Simulation summary

| crystal | case | functional | remark | log10 k_HPL at 100 °C (k in cm³/molecule/s) | log10 k_HPL at 200 °C (k in cm³/molecule/s) | log10 k_HPL at 300 °C (k in cm³/molecule/s) | log10 k_HPL at 400 °C (k in cm³/molecule/s) |
|---|---|---|---|---|---|---|---|
| gas-phase oxidative addition Ir(C2H4)Cp + CH3CH2I → Ir(C2H4)(C2H5)CpI | - | transition-state theory with Eckart tunneling on PBE0-D3(BJ)//ωB97X-D3(BJ) | the same calculation in ωB97M-V missed its lab check on rates; may be far slower at low pressure; backside and radical paths weren't searched | -16.3 | -16.1 | -15.9 | -15.8 |
| gas-phase formation of Ta(SiH3)F4 and HF from TaF5 and SiH4 by silylation | - | transition-state theory with Eckart tunneling on r2SCAN-D4//ωB97X-D3(BJ) | not checked against measurements | -37.5 | -32.1 | -28.5 | -26.0 |
| gas-phase ligand-exchange reaction SiH2Cl2 + AlCl3 → SiHCl3 + AlHCl2 | - | transition-state theory with Eckart tunneling on ωB97M-V//ωB97X-D3(BJ) | not checked against measurements | -24.3 | -22.3 | -21.0 | -20.1 |
| the gas-phase abstraction AlH(CH3)2 + OH → Al(CH3)2 + H2O | - | transition-state theory with Eckart tunneling on PW6B95-D3(BJ)//ωB97X-D3(BJ) | in ωB97M-V at 300 °C it's limited by collisions, so only an upper bound; overstated, as the saddle lies below the reactants | -9.2 | -9.2 | -9.1 | -9.1 |
| gas-phase reaction HfCl4 + SiF(OSiH3)3 → HfCl3F + SiCl(OSiH3)3 | second reactant: a molecular model of a fluoride; surface modeled: silica | transition-state theory with Eckart tunneling on ωB97M-V//ωB97X-D3(BJ) | not checked against measurements; another of the model's groups binds in the highest saddle, which may lie too low | -22.0 | -20.8 | -20.0 | -19.3 |
| gas-phase ligand-exchange reaction MoOCl4 + AlI3 → MoOCl3I + AlClI2 | - | transition-state theory with Eckart tunneling on ωB97M-V//ωB97X-D3(BJ) | not checked against measurements; part of the path wasn't followed, so the barrier may be higher; overstated, as the saddle lies below the reactants | -10.4 | -11.5 | -12.2 | -12.7 |
| gas-phase conversion of SiH(CH3)3 to Si(CH3)3(NHNH2) via protonolysis by N2H4 with release of H2 | - | transition-state theory with Eckart tunneling on PW6B95-D3(BJ)//ωB97X-D3(BJ) | the same calculation in ωB97M-V missed its lab check on rates | -37.4 | -32.5 | -29.3 | -27.0 |
| gas-phase ligand-exchange reaction In(CH3)3 + SiH2I2 → In(CH3)2I + SiH2ICH3 | - | transition-state theory with Eckart tunneling on PW6B95-D3(BJ)//ωB97X-D3(BJ) | not checked against measurements | -24.6 | -22.7 | -21.5 | -20.6 |